When the W_Cu + B_i defect complex in Cu [Fm-3m] (108 atoms in the defect-free supercell) is calculated with DFT-r2SCAN (remark: not checked against measurements; the lone B has another site of nearly the same energy; only an order of magnitude, with no vibrational entropy), the log10 of the equilibrium pairing constant (the pairs' concentration over the product of the lone atoms', all per host atom, in dilute solution at 100 °C) is 8.7 and the log10 of the equilibrium pairing constant (the pairs' concentration over the product of the lone atoms', all per host atom, in dilute solution at 400 °C) is 5.3.